* Zr4TaGa3 (I4/mcm): r2SCAN principal component of the electric field gradient at the zirconium site -3.36 ×10²¹ V/m², EFG asymmetry parameter η at the Zr site 0.78, Zr quadrupolar coupling constant CQ (absolute value) 14.3 MHz, highest-frequency Zr NQR line 3.92 MHz, principal component of the electric field gradient at the tantalum site 4.86 ×10²¹ V/m², EFG asymmetry parameter η at the Ta site 0.00